First-principles data

amorphous (ZnO)0.743(In2O3)0.12(Ga2O3)0.078(SnO2)0.06 / r2SCAN with HSE06's shift (remark: a learned potential made the glass) / refractive index at 633 nm: 2.072
amorphous Hf0.53Zr0.26Al0.13Ba0.08O1.172N0.456 / r2SCAN+rVV10 (remark: a learned potential made the glass) / density: 7.47 g/cm³
amorphous Si40N40O20 (at.%), point defect Nb_Si / HSE06 (remark: this method failed its lab check in oxides; a learned potential made the glass) / standard deviation over sites of the transition level above valence band (+1/0): 0.39 eV / standard deviation over sites of the transition level above valence band (0/-1): 0.99 eV
amorphous (HfO2)0.53(MgO)0.47 / r2SCAN+rVV10 (remark: a learned potential made the glass) / Cahill-Pohl minimum thermal conductivity at 300 K: 1.0 W/(m K) / Cahill-Pohl minimum thermal conductivity at high temperature: 1.2 W/(m K) / longitudinal speed of sound: 5.32 km/s / transverse speed of sound: 2.79 km/s